diamond cubic Si, Ti at an interstitial site (Ti_{i}), total spin moment of 3 μB in the +1 charge state and 2 μB in the 0 charge state | HSE (remark: this level is far from its measurements; such barriers missed their lab check, and real ones can be far lower) | Marcus capture barrier (electron capture at charge +1) 0.01 eV
monoclinic HfO2 (space group P21/c), interstitial Au, net spin 0 μB at charge +1 and 1 μB at charge 0 | HISS (remark: one charge is never the lowest (negative U); such barriers missed their lab check, and real ones can be far lower) | Marcus capture barrier (electron capture at charge +1) 0.04 eV
beta-Ga2O3 (space group C2/m), interstitial C, net spin 1 μB at charge +3 and 0 μB at charge +2, in a metastable form at charge +2 | r²SCAN (remark: one charge is never the lowest (negative U); one vibration describes it poorly; the host also self-traps holes; from an extrapolated curve; such barriers missed their lab check, and real ones can be far lower) | Marcus capture barrier (hole capture at charge +2) 0.02 eV
β-N4Si3 (space group P6_3/m), Sc substituting for Si (ScSi), total spin moment of 1 μB in the 0 charge state and 0 μB in the -1 charge state | HISS (remark: such barriers missed their lab check, and real ones can be far lower) | Marcus capture barrier (hole capture at charge -1) 0.00 eV
alpha-GaN, Au at an interstitial site (Au_{i}), total magnetic moment 0 μB for q = +1 and 1 μB for q = 0, metastable configuration at q = +1 | DD-r2SCAN (remark: one vibration describes it poorly; from an extrapolated curve; such barriers missed their lab check, and real ones can be far lower) | Marcus capture barrier (electron capture at charge +1) 0.06 eV | Marcus capture barrier (hole capture at charge 0) 0.99 eV